{"formula": "ZnCdS2", "sg": "Pmc2_1", "case": "native S interstitial (S_i)", "xc": "DFT-HSE06", "transition level above valence band (+2/+1) [eV]": 0.06, "transition level below conduction band (+2/+1) [eV]": 2.55, "transition level above valence band (+1/0) [eV]": 0.49, "transition level below conduction band (+1/0) [eV]": 2.13}
{"formula": "3C-SiC", "sg": "F-43m", "case": "Si vacancy", "xc": "DFT-HSE06", "remark": "v_Si(+1) can rearrange into a lower defect; v_Si can rearrange into a lower defect", "transition level above valence band (+1/0) [eV]": 0.07, "transition level below conduction band (+1/0) [eV]": 2.16}
{"formula": "LaSeF", "sg": "P63/mmc", "case": "S on F's site", "xc": "r2SCAN with HSE06 band edges", "transition level above valence band (+3/+2) [eV]": 0.17, "transition level below conduction band (+3/+2) [eV]": 2.46, "transition level above valence band (+2/+1) [eV]": 0.34, "transition level below conduction band (+2/+1) [eV]": 2.28, "transition level above valence band (+1/-1) [eV]": 1.31, "transition level below conduction band (+1/-1) [eV]": 1.31}
{"formula": "apatite-type V3Ba5O12F", "case": "Cl at the O position (Cl_O), site 12i at 0.09 0.35 0.58", "xc": "r2SCAN with HSE06 band edges", "remark": "further charges may be stable", "transition level above valence band (+1/0) [eV]": 3.70, "transition level below conduction band (+1/0) [eV]": 1.98}
{"formula": "Nd(SO4)(OH)", "sg": "P21/c", "case": "interstitial O", "xc": "DFT-HSE06", "remark": "4f levels left out", "transition level above valence band (+2/+1) [eV]": 0.95, "transition level below conduction band (+2/+1) [eV]": 6.44, "transition level above valence band (+1/0) [eV]": 2.10, "transition level below conduction band (+1/0) [eV]": 5.28, "transition level above valence band (0/-2) [eV]": 3.51, "transition level below conduction band (0/-2) [eV]": 3.88}
{"formula": "BaCa2Si3O9", "sg": "P-1", "case": "F on O's site, site 2i at 0.4 0.11 0.23", "xc": "DFT-HSE06", "transition level above valence band (+1/-1) [eV]": 4.89, "transition level below conduction band (+1/-1) [eV]": 1.62}
{"formula": "half-Heusler PtScSb", "case": "C at the Sb position (C_Sb)", "xc": "DFT-HSE06", "transition level above valence band (0/-1) [eV]": 0.02, "transition level below conduction band (0/-1) [eV]": 0.92}
{"formula": "In2Cu2SeS3", "sg": "C2", "case": "N at the S position (N_S), site 2b at 0 0.21 0.5", "xc": "DD-RSH-CAM", "transition level above valence band (0/-1) [eV]": 1.25, "transition level below conduction band (0/-1) [eV]": 0.25}
{"formula": "AlAs (aluminium arsenide)", "case": "O at the As position (O_As)", "xc": "DFT-HSE06", "transition level above valence band (+1/0) [eV]": 1.42, "transition level below conduction band (+1/0) [eV]": 0.67, "transition level above valence band (0/-1) [eV]": 1.43, "transition level below conduction band (0/-1) [eV]": 0.66}
{"formula": "PtTeSe4", "sg": "C2/m", "case": "Te vacancy (V_Te)", "xc": "r2SCAN+rVV10 with HSE06 band edges", "remark": "further charges may be stable", "transition level above valence band (0/-1) [eV]": 0.05, "transition level below conduction band (0/-1) [eV]": 0.37, "transition level above valence band (-1/-2) [eV]": 0.34, "transition level below conduction band (-1/-2) [eV]": 0.09}
{"formula": "thortveitite-type scandium digermanate", "case": "O vacancy (V_O), site 2c at 0 0 0.5", "xc": "DFT-HSE06", "remark": "The perfect crystal gains by a distortion that a defect or a carrier set off in another calculation, so it is probably unstable at 0 K, and these numbers are for the undistorted form", "transition level above valence band (+2/0) [eV]": 3.17, "transition level below conduction band (+2/0) [eV]": 3.17}
{"formula": "moganite (silicon(IV) oxide)", "case": "N at the O position (N_O), site 8f at 0.21 0.43 0.69", "xc": "DFT-HSE06", "transition level above valence band (+1/0) [eV]": 1.26, "transition level below conduction band (+1/0) [eV]": 6.52, "transition level above valence band (0/-1) [eV]": 3.68, "transition level below conduction band (0/-1) [eV]": 4.09}